When ZnGa2P4 (space group P21) is calculated with HSE06, the theoretical min. direct gap is 2.08 eV. When orthorhombic Ni$_3$InAs (nickel indium arsenide) (space group Pbcm) is calculated with r2SCAN, the ρ is 8.88 g/cm^3, the signed distance to the hull of all other phases (positive above) is 18 meV/atom, the E$_{coh}$ is 4.06 eV per atom and the D(E$_F$) is 0.49 per eV per atom. When tetragonal GaAsO$_4$ (gallium arsenate) (space group I-4) is calculated with PBEsol, the net spin moment is 0.00 μ_B/atom. When tetragonal Zr$_2$CoH$_5$ (zirconium cobalt hydride) (space group P4/ncc) is calculated with r2SCAN, the ρ is 6.10 g/cm^3, the signed distance to the hull of all other phases (positive above) is 43 meV/atom, the E$_{coh}$ is 3.94 eV per atom and the D(E$_F$) is 0.21 per eV per atom. We ran r2SCAN on tetragonal LiReAl$_2$ intermetallic (space group I4/mmm) and found that its cell volume per atom is 13.6 Å³/atom. When trigonal ZrSnS$_4$ (zirconium tin sulfide) (space group P-3m1) is calculated with r2SCAN+rVV10, the ε$_s$ is 21.3. When LiCaSb (space group Pnma) is calculated with r2SCAN, the cell volume per atom is 24.6 Å³/atom. We ran r2SCAN, of the electrons alone on rhombohedral silver bismuth selenide and found that its optical index n is 4.322 and its Δn is 0.489. When hexagonal ScMo$_2$AlC$_2$ (scandium molybdenum aluminum carbide) (space group P6$_3$/mmc) is calculated with PBEsol with the coupling to phonons, the linear specific heat coefficient is 8.56 mJ/(mol K²). We ran r2SCAN on monoclinic MgPt$_2$Si (magnesium platinum silicide) (space group P2$_1$) and found that its ρ is 11.97 g/cm^3, its signed distance to the hull of all other phases (positive above) is 54 meV/atom, its E$_{coh}$ is 5.22 eV per atom and its D(E$_F$) is 0.25 per eV per atom. We ran linear response in PBEsol on hexagonal Tc$_6$CoGe (technetium cobalt germanide) (space group P-6m2) and found that its electron-phonon coupling parameter λ$_{el}$-ph is 0.79. We ran r2SCAN+rVV10 on orthorhombic AgAuWSe$_4$ (silver gold tungsten selenide) (space group I222) and found that its cell volume per atom is 26.2 Å³/atom. When tetragonal HfMo$_2$O$_8$ (hafnium molybdate) (space group P4/nnc) is calculated with r2SCAN, the cell volume per atom is 14.9 Å³/atom. When rhombohedral NbC (niobium monocarbide) (space group R-3m) is calculated with linear response in PBEsol, the electron-phonon coupling parameter λ$_{el}$-ph is 1.02. Measurements on NbC (NaCl type, Fm-3m) find an electron–phonon coupling constant of 0.7 (by McMillan's formula, derived from measured Tc and Debye temperature). We ran r2SCAN on rhombohedral CaPbF$_6$ (calcium hexafluoroplumbate) (space group R-3) and found that its ρ is 4.42 g/cm^3, its signed distance to the hull of all other phases (positive above) is 2 meV/atom and its E$_{coh}$ is 4.18 eV per atom. We ran HSE06, on the structure from r2SCAN on trigonal ordered LiBeSb$_{0.5}$As$_{0.5}$ (space group P3m1) and found that its optical dielectric constant ε$_∞$ calculated with HSE06 is 10.66. We ran HSE06 on tetragonal Ta$_2$O$_3$F$_4$ (space group P4/m) and found that its theoretical min. direct gap is 5.33 eV, its theoretical band gap with SOC is 4.87 eV and its ρ is 5.30 g/cm^3. We ran r2SCAN+rVV10 on monoclinic NaH$_3$SSe (space group C2/m) and found that its m$_h$* along the heaviest direction is 45.04 m0, its splitting between the top two valence bands at the VBM is 0.31 eV, its smallest direct gap between the first and second conduction bands near the band edge is 0.85 eV, its smallest energy separation to the next band among states near the valence band maximum is 0.01 eV, its splitting between the spin-up and spin-down conduction band minima is 0.00 eV and its energy separation between the VBM and the opposite-spin valence band edge is 0.00 eV. We ran HSE06+D3 on InGaTe2 (space group R3m) and found that its cell volume per atom is 31.1 Å³/atom. We ran HSE06 on rhombohedral Rb$_2$Sn$_2$O$_3$ (rubidium tin oxide) (space group R-3m) and found that its net spin moment is 0.00 μ_B/atom. When BaHgF4 (space group R-3m) is calculated with HSE06, the theoretical min. direct gap is 4.41 eV. We ran r2SCAN+rVV10 on monoclinic WOSCl (space group C2) and found that its formation enthalpy is -1.45 eV per atom. We ran r2SCAN on cubic Ho$_3$InAs$_4$ (holmium indium arsenide) (space group Pm-3m) and found that its cell volume per atom is 24.1 Å³/atom. We ran rev-vdW-DF2 on tetragonal BaPtBr$_4$ (barium platinum bromide) (space group I4/mcm) and found that its ρ is 5.57 g/cm^3 and its signed distance to the hull of all other phases (positive above) is 120 meV/atom. We ran r2SCAN+rVV10 on orthorhombic BaPdO$_2$ (barium palladium oxide) (space group Cmcm) and found that its ρ is 6.62 g/cm^3, its signed distance to the hull of all other phases (positive above) is 34 meV/atom and its E$_{coh}$ is 4.92 eV per atom. We ran r2SCAN on trigonal LiRbSiF$_6$ (space group P3m1) and found that its formation enthalpy is -3.32 eV per atom. When CaNd3ON3 (space group P4/mmm, #123) (temperature: 600, doping: 20) is calculated with scattering in proportion to the density of states in r2SCAN with spin-orbit coupling, the S (n-type, 10²⁰ cm⁻³, 600 K, τ ∝ 1/DOS) is -27 μV K⁻¹ and the p-type Seebeck coefficient S (10²⁰ cm⁻³, 600 K, DOS-proportional scattering) is 87 μV K⁻¹. We ran r2SCAN+rVV10 on ThCo2Si2 (space group I4/mmm) and found that its net spin moment is 0.29 μ_B/atom. We ran r2SCAN, for the best-conducting or the mean polarisation on ScZrPt2 (space group Fm-3m) and found that its energy of the lowest-lying plasmon mode for the most conducting or the mean polarization is 2.60 eV. When trigonal CsThCuAu$_3$ intermetallic (space group P3m1) is calculated with r2SCAN, the ρ is 9.99 g/cm^3, the signed distance to the hull of all other phases (positive above) is 101 meV/atom, the E$_{coh}$ is 3.87 eV per atom and the D(E$_F$) is 0.57 per eV per atom. We ran r2SCAN on FeSi-type osmium monosilicide (space group P2$_1$3) (remark: without LO-TO splitting) and found that its maximum zone-center phonon frequency (no LO-TO splitting) is 479 cm⁻¹. When Na2CO3 (space group C2/m) is calculated with HSE06+D3, the theoretical min. direct gap is 6.23 eV, the ρ is 2.69 g/cm^3 and the signed distance to the hull of all other phases (positive above) is -265 meV/atom. In experiments on it, the density is 2.54 g/cm³ (298 K).